ZrMgS3 [P1, #1] by MACE-MPA-0 (machine-learned potential) => heat of formation -1.39 eV/atom
GeSi3O8 [P2/m, #10] by DFT (PBE) => heat of formation -2.34 eV/atom
Zn6AuNi5 [Pmmm, #47] by DFT (r2SCAN) (remark: doubtful: it includes the strain energy of another functional's geometry) => heat of formation -0.23 eV/atom
MoHf2N3 [I4/mmm, #139] by DFT (PBEsol) => heat of formation -1.44 eV/atom
NbTi5N6 [P-3m1, #164] by TPSS (remark: doubtful: it includes the strain energy of another functional's geometry) => heat of formation -1.70 eV/atom
MoWGeSi3 [P4mm, #99] by SevenNet-l3i5 (machine-learned potential) => heat of formation -0.32 eV/atom
MoTaSe3Te [P3m1, #156] by PBE+D3(BJ) => heat of formation -0.58 eV/atom
SnMnCu2Te4 [I-42m, #121] by DFT (PBEsol) => heat of formation -0.07 eV/atom
willemite-II silicon nitride by DFT (PBE) (remark: doubtful: it includes the strain energy of another functional's geometry) => heat of formation -1.00 eV/atom; vs experiment: Si3N4 (β, P63): formation enthalpy = -827.8 kJ/mol
TiHf2C3 [P-3m1, #164] by DFT (LDA) => heat of formation -0.95 eV/atom
indium nitride (InN) by DFT (PBE) => heat of formation 0.12 eV/atom; vs experiment: formation enthalpy = -4.2 kcal/mol, or -0.0911 eV/atom (298 K)
PbSnS4 [P3m1, #156] by r²SCAN+D3(BJ) => heat of formation -0.36 eV/atom
GePb4C5 [R3m, #160] by optB88-vdW => heat of formation 1.31 eV/atom
Tm3Nd9Fe2Bi4 [Pm] by DFT (PBE) => heat of formation -0.36 eV/atom
Ti2HfPb3O9 [P4/mmm, #123] by LAK (remark: doubtful: it includes the strain energy of another functional's geometry) => heat of formation -2.72 eV/atom
FeLiK2F6 [P-3m1, #164] by DFT (PBE) => heat of formation -2.62 eV/atom
SnPbSbF [Amm2, #38] by SCAN (remark: doubtful: it includes the strain energy of another functional's geometry) => heat of formation -0.62 eV/atom
Sn2GeSiTe8 [Pmmm, #47] by PET-OMAD-S (machine-learned potential) => heat of formation 0.19 eV/atom
RbScRu2O6 [I-42m] by DFT (PBEsol) => heat of formation -1.61 eV/atom
Pb4STe3 [Pm, #6] by DFT (PBEsol) => heat of formation -0.39 eV/atom
AlSc3YN5 [R3m, #160] by DFT (LDA) => heat of formation -2.11 eV/atom
SnGe3S4 [Cm, #8] by TPSS (remark: doubtful: it includes the strain energy of another functional's geometry) => heat of formation -0.33 eV/atom
VNbO4 [Pbcn] by DFT (PBEsol) => heat of formation -2.62 eV/atom
SnSi5Ge6 [Cm, #8] by LAK (remark: doubtful: it includes the strain energy of another functional's geometry) => heat of formation 0.08 eV/atom